Compound	Symmetry	Method	Average Cd-site bond length (4 nearest neighbors) [Å]
Mg2Cd4Se4TeS	Cm, No. 8	PBEsol	2.650
Hg2Cd2S3Te	Cm, No. 8	r2SCAN	2.636